First-principles data

compound	symmetry	theory	reflectance at a wavelength of 450 nm [%]	reflectance at a wavelength of 550 nm [%]	reflectance at a wavelength of 633 nm [%]	reflectance at a wavelength of 650 nm [%]
cubic ordered Sr0.5Ca0.5Al2	F-43m	r2SCAN	62	52	59	60
orthorhombic Sc2PtAuGa4	Amm2	r2SCAN	53	54	55	54
tetragonal La2AlSi2	P4/mbm	r2SCAN	53	57	55	55
tetragonal Th2ScNi2	P4/mbm	r2SCAN	54	58	61	62
Ti8MnCu3	P4/mmm	r2SCAN	55	60	60	60
orthorhombic Pd3GaAs	Pmc2_1	r2SCAN	54	55	57	58
tetragonal YbGa4Ge2	I4cm	r2SCAN	63	63	63	64
hexagonal Ca2NiCu3	P6_3/mmc	r2SCAN	54	61	64	64